{"compound": "amorphous-phase Ga2O3", "system": "O atom (bonded to 3 Ga at 1.82 to 1.91 Å) (the higher in coupling of 2 such), melt-quench model no. 2, without defects", "method": "r2SCAN meta-GGA", "remark": "such values missed their lab check; a learned potential made the glass", "¹⁷O QCC (C_Q) [MHz]": 5.13, "electric-field-gradient (EFG) asymmetry η": 0.71}
{"compound": "a-In–Ga–Zn–O with cation ratio In:Ga:Zn = 3:2:1", "system": "O atom (bonded to 1 In and 2 Ga; 3.60 Å from the defect) at an O vacancy (charge +2; the missing O was bonded to 2 In and 1 Ga; nearest metals In at 2.0 Å, In at 2.4 Å, Ga at 2.6 Å, Ga at 3.0 Å and Ga at 3.4 Å)", "method": "LAK on r2SCAN geometries", "remark": "such values missed their lab check; a learned potential made the glass", "¹⁷O QCC (C_Q) [MHz]": 5.49}
{"compound": "amorphous In-Ga-Zn oxide (In:Ga:Zn = 2:1:1)", "system": "O atom (of a hydroxyl; neighbours Ga at 1.98 Å (which has 4 O), Zn at 2.26 Å (5 O), In at 2.28 Å (6 O); H at 1.016 Å; 1.02 Å from the defect) at interstitial H (charge +1; as a hydroxyl; nearest metals Ga at 2.3 Å, Zn at 2.5 Å, In at 2.7 Å, Ga at 2.7 Å and Zn at 2.8 Å)", "method": "HSE06 on r2SCAN geometries", "remark": "such values missed their lab check; a learned potential made the glass", "¹⁷O QCC (C_Q) [MHz]": 4.55, "electric-field-gradient (EFG) asymmetry η": 0.56}
{"compound": "amorphous InGaZnO4 (cooled at 270 K/ps)", "system": "O atom (bonded to 1 In and 2 Ga; 2.77 Å from the defect) at an O vacancy (charge 0; the missing O was bonded to 1 In, 1 Ga and 2 Zn; nearest metals Ga at 1.5 Å, In at 1.9 Å, Zn at 2.2 Å, Zn at 2.5 Å and In at 3.5 Å)", "method": "LAK on r2SCAN geometries", "remark": "such values missed their lab check; a learned potential made the glass", "¹⁷O QCC (C_Q) [MHz]": 5.56}
{"compound": "a-In–Ga–Zn–O with cation ratio In:Ga:Zn = 2:1:2", "system": "O atom (bonded to 1 In, 1 Ga and 1 Zn at 1.90 to 2.08 Å), melt-quench model no. 1, without defects", "method": "LAK on r2SCAN geometries", "remark": "such values missed their lab check; a learned potential made the glass", "¹⁷O QCC (C_Q) [MHz]": 2.95}
{"compound": "a-In–Ga–Zn–O with cation ratio In:Ga:Zn = 1:2:1", "system": "O atom (neighbours Zn at 1.83 Å (which has 3 O), Ga at 1.88 Å (5 O), Zn at 2.15 Å (5 O), In at 2.33 Å (6 O); 2.44 Å from the defect) at an O vacancy holding one H (charge -1; as H on metal; the missing O was bonded to 1 Ga and 3 Zn; nearest metals Zn at 1.7 Å, Zn at 1.8 Å, Zn at 2.3 Å, Ga at 2.8 Å and In at 3.5 Å)", "method": "HSE06 on r2SCAN geometries", "remark": "such values missed their lab check; a learned potential made the glass; metals trap two of the electrons, and in HSE06 such forms are almost never as stable as charge +1", "¹⁷O QCC (C_Q) [MHz]": -3.56, "electric-field-gradient (EFG) asymmetry η": 0.57}
{"compound": "a-In–Ga–Zn–O with cation ratio In:Ga:Zn = 3:1:2", "system": "O atom (bonded to 1 Ga and 3 Zn; 2.72 Å from the defect) at interstitial H (charge -1; as H on metal; nearest metals In at 1.7 Å, Zn at 2.4 Å, Zn at 2.4 Å, Zn at 2.5 Å and In at 2.8 Å)", "method": "LAK on r2SCAN geometries", "remark": "such values missed their lab check; a learned potential made the glass; usually not the lowest form at this charge", "¹⁷O QCC (C_Q) [MHz]": -1.82}
{"compound": "a-In–Ga–Zn–O with cation ratio In:Ga:Zn = 3:1:1", "system": "O atom (bonded to 3 In and 1 Zn; 3.40 Å from the defect) at interstitial H (charge +1; as a hydroxyl; nearest metals In at 2.6 Å, In at 2.6 Å, In at 3.0 Å, Ga at 3.2 Å and In at 3.8 Å)", "method": "LAK on r2SCAN geometries", "remark": "such values missed their lab check; a learned potential made the glass", "¹⁷O QCC (C_Q) [MHz]": 3.35}
{"compound": "amorphous indium-gallium oxide (1:5 In:Ga)", "system": "O atom (bonded to 1 In and 2 Ga; 3.52 Å from the defect) at an O vacancy holding one H (charge -1; as H on metal; the missing O was bonded to 3 Ga; nearest metals Ga at 1.9 Å, Ga at 2.0 Å, Ga at 2.6 Å, Ga at 3.2 Å and Ga at 3.4 Å)", "method": "r2SCAN meta-GGA", "remark": "such values missed their lab check; a learned potential made the glass; metals trap two of the electrons, and in HSE06 such forms are almost never as stable as charge +1; the sign means little, as η is near 1", "¹⁷O QCC (C_Q) [MHz]": 4.59, "electric-field-gradient (EFG) asymmetry η": 0.98}
{"compound": "amorphous indium-zinc oxide (1:2 In:Zn)", "system": "O atom (bonded to 2 In and 3 Zn; 3.34 Å from the defect) at an O vacancy (charge +2; the missing O was bonded to 3 In and 2 Zn; nearest metals Zn at 2.2 Å, In at 2.4 Å, In at 2.4 Å, Zn at 2.4 Å and In at 2.6 Å)", "method": "LAK on r2SCAN geometries", "remark": "such values missed their lab check; a learned potential made the glass", "¹⁷O QCC (C_Q) [MHz]": 2.05}
{"compound": "a-In–Ga–Zn–O with cation ratio In:Ga:Zn = 1:3:2", "system": "O atom (bonded to 3 Ga; to 2 Ga and 1 Zn without the defect; 2.39 Å from the defect) at an O vacancy holding two H (charge 0; as two H on metals; the missing O was bonded to 1 Ga and 3 Zn; nearest metals Ga at 1.8 Å, Zn at 2.0 Å, Zn at 2.2 Å, Zn at 2.2 Å and Ga at 3.0 Å)", "method": "r2SCAN meta-GGA", "remark": "such values missed their lab check; a learned potential made the glass", "¹⁷O QCC (C_Q) [MHz]": 5.68, "electric-field-gradient (EFG) asymmetry η": 0.57}
{"compound": "amorphous-phase In2O3", "system": "O atom (bonded to 3 In at 2.12 to 2.15 Å), melt-quench model no. 2, without defects", "method": "LAK on r2SCAN geometries", "remark": "such values missed their lab check; a learned potential made the glass", "¹⁷O QCC (C_Q) [MHz]": 4.20}
{"compound": "amorphous indium-zinc oxide (2:1 In:Zn)", "system": "O atom (bonded to 2 In and 2 Zn at 1.98 to 2.21 Å), melt-quench model no. 2, without defects", "method": "LAK on r2SCAN geometries", "remark": "such values missed their lab check; a learned potential made the glass", "¹⁷O QCC (C_Q) [MHz]": -3.02}
{"compound": "amorphous indium-zinc oxide (1:3 In:Zn)", "system": "O atom (bonded to 1 In and 3 Zn; 3.35 Å from the defect) at interstitial H (charge -1; as a hydroxyl; nearest metals Zn at 2.3 Å, Zn at 2.3 Å, Zn at 2.4 Å, Zn at 2.5 Å and Zn at 2.7 Å)", "method": "r2SCAN meta-GGA", "remark": "such values missed their lab check; a learned potential made the glass; it may ionize in a larger cell; metals trap two of the electrons, and in HSE06 such forms are almost never as stable as charge +1; includes a lasting rearrangement of the glass", "¹⁷O QCC (C_Q) [MHz]": 2.02, "electric-field-gradient (EFG) asymmetry η": 0.46}
{"compound": "a-In–Ga–Zn–O with cation ratio In:Ga:Zn = 1:4:1", "system": "O atom (bonded to 2 Ga and 1 Zn; 3.03 Å from the defect) at interstitial H (charge +1; as a hydroxyl; nearest metals Ga at 2.4 Å, Ga at 2.6 Å, In at 2.6 Å, Ga at 2.8 Å and Ga at 2.9 Å)", "method": "LAK on r2SCAN geometries", "remark": "such values missed their lab check; a learned potential made the glass; includes a lasting rearrangement of the glass; the sign means little, as η is near 1", "¹⁷O QCC (C_Q) [MHz]": 4.09}
{"compound": "amorphous In-Ga oxide (In:Ga = 3:1)", "system": "O atom (bonded to 3 In and 1 Ga at 1.92 to 2.34 Å), defect-free, quenched sample 4", "method": "r2SCAN with semicore states", "remark": "such values missed their lab check; a learned potential made the glass", "¹⁷O QCC (C_Q) [MHz]": 2.86}
{"compound": "a-In–Ga–Zn–O with cation ratio In:Ga:Zn = 4:2:3", "system": "O atom (neighbours Ga at 1.90 Å (which has 3 O), In at 2.07 Å (5 O), In at 2.33 Å (6 O), In at 2.40 Å (5 O); 2.42 Å from the defect) at an O vacancy (charge 0; the missing O was bonded to 2 In and 1 Ga; nearest metals Ga at 1.6 Å, In at 1.8 Å, In at 1.9 Å, In at 3.1 Å and Ga at 3.3 Å)", "method": "r2SCAN meta-GGA", "remark": "such values missed their lab check; a learned potential made the glass", "¹⁷O QCC (C_Q) [MHz]": 3.86, "electric-field-gradient (EFG) asymmetry η": 0.83}
{"compound": "a-In–Ga–Zn–O with cation ratio In:Ga:Zn = 1:1:2", "system": "O atom (bonded to 2 In and 2 Zn; 2.94 Å from the defect) at interstitial H (charge -1; as a hydroxyl; nearest metals Zn at 2.3 Å, Zn at 2.5 Å, Zn at 2.6 Å, In at 2.9 Å and Zn at 2.9 Å)", "method": "LAK on r2SCAN geometries", "remark": "such values missed their lab check; a learned potential made the glass; it may ionize in a larger cell; metals trap two of the electrons, and in HSE06 such forms are almost never as stable as charge +1; includes a lasting rearrangement of the glass", "¹⁷O QCC (C_Q) [MHz]": -2.38}
{"compound": "amorphous gallium-zinc oxide (2:1 Ga:Zn)", "system": "O atom (bonded to 2 Ga and 1 Zn; 2.91 Å from the defect) (the higher in coupling of 2 such) at an O vacancy (charge 0; the missing O was bonded to 3 Ga; nearest metals Ga at 1.6 Å, Ga at 1.7 Å, Ga at 2.4 Å, Ga at 2.8 Å and Zn at 3.1 Å)", "method": "r2SCAN meta-GGA", "remark": "such values missed their lab check; a learned potential made the glass; includes a lasting rearrangement of the glass", "¹⁷O QCC (C_Q) [MHz]": 5.66, "electric-field-gradient (EFG) asymmetry η": 0.07}
{"compound": "a-In–Ga–Zn–O with cation ratio In:Ga:Zn = 2:2:1", "system": "O atom (bonded to 3 In; 2.89 Å from the defect) at interstitial H (charge +1; as a hydroxyl; nearest metals Ga at 2.4 Å, In at 2.5 Å, Zn at 2.8 Å, Ga at 2.9 Å and In at 3.4 Å)", "method": "LAK on r2SCAN geometries", "remark": "such values missed their lab check; a learned potential made the glass", "¹⁷O QCC (C_Q) [MHz]": 3.97}
{"compound": "amorphous In-Zn oxide (In:Zn = 1:1)", "system": "O atom (bonded to 4 In; 3.62 Å from the defect) at interstitial H (charge -1; as a hydroxyl; nearest metals Zn at 2.0 Å, In at 2.4 Å, In at 2.7 Å, In at 2.7 Å and In at 3.0 Å)", "method": "HSE06 on r2SCAN geometries", "remark": "such values missed their lab check; a learned potential made the glass; metals trap two of the electrons, and in HSE06 such forms are almost never as stable as charge +1; the sign means little, as η is near 1", "¹⁷O QCC (C_Q) [MHz]": 2.92}
{"compound": "a-In–Ga–Zn–O with cation ratio In:Ga:Zn = 1:3:6", "system": "O atom (bonded to 1 In, 1 Ga and 2 Zn at 1.88 to 2.25 Å), melt-quench model no. 3, without defects", "method": "HSE06 on r2SCAN geometries", "remark": "such values missed their lab check; a learned potential made the glass", "¹⁷O QCC (C_Q) [MHz]": -2.98}
{"compound": "amorphous gallium-zinc oxide (1:2 Ga:Zn)", "system": "O atom (bonded to 2 Ga and 1 Zn; 3.10 Å from the defect) at an O vacancy holding one H (charge -1; as H on metal; the missing O was bonded to 4 Zn; nearest metals Zn at 1.6 Å, Zn at 1.8 Å, Zn at 1.9 Å, Zn at 2.1 Å and Zn at 2.9 Å)", "method": "HSE06 on r2SCAN geometries", "remark": "such values missed their lab check; a learned potential made the glass; it may ionize in a larger cell; metals trap two of the electrons, and in HSE06 such forms are almost never as stable as charge +1", "¹⁷O QCC (C_Q) [MHz]": 4.44}
{"compound": "amorphous In-Ga-Zn oxide (In:Ga:Zn = 10:1:1)", "system": "O atom (bonded to 2 In and 1 Ga; 3.21 Å from the defect) at interstitial H (charge +1; as a hydroxyl; nearest metals In at 2.6 Å, In at 2.7 Å, In at 2.8 Å, Ga at 3.0 Å and In at 3.2 Å)", "method": "HSE06 on r2SCAN geometries", "remark": "such values missed their lab check; a learned potential made the glass", "¹⁷O QCC (C_Q) [MHz]": 5.17}